DFT results

Within PET-MAD-S 1.6 (machine-learned potential), B2NSb (I-42d) is found to have an enthalpy of formation of 0.43 eV/atom.

Within SCAN, MgIrNi2C (P4/mmm) (remark: doubtful: it includes the strain energy of another functional's geometry) is found to have an enthalpy of formation of -0.13 eV/atom.

Ti3VW2Rh3Ga3 (Imm2) was studied in DFT (PBEsol) (remark: not the ground state), where its enthalpy of formation equals -0.30 eV/atom.

NaAgAl2S2Te2 (C2) was studied in r2SCAN+D3(BJ)-ATM, where its enthalpy of formation equals -0.89 eV/atom.

Within DFT (PBEsol), YInGaAlP4 (Pm) is found to have an enthalpy of formation of -0.48 eV/atom.

Cs2CoClF5 (I4mm) was studied in WC (remark: doubtful: it includes the strain energy of another functional's geometry), where its enthalpy of formation equals -2.23 eV/atom.

HfMoP (P-62m) was studied in DFT-LDA, where its enthalpy of formation equals -1.07 eV/atom.

PbCdSTe (R3m) was studied in DFT (r2SCAN), where its enthalpy of formation equals -0.52 eV/atom.

Within SCAN, ordered In0.5Ga0.5At3 (C2) (remark: doubtful: it includes the strain energy of another functional's geometry) is found to have an enthalpy of formation of -0.60 eV/atom.

SrMg3S4 (P4/mmm) was studied in mBEEF, where its enthalpy of formation equals -1.66 eV/atom.

Within DFT (PBEsol), SrPbAlNbO6 (F-43m) is found to have an enthalpy of formation of -2.68 eV/atom.

V4Rh4ZnIn3 (I4mm) was studied in optPBE-vdW, where its enthalpy of formation equals -0.26 eV/atom.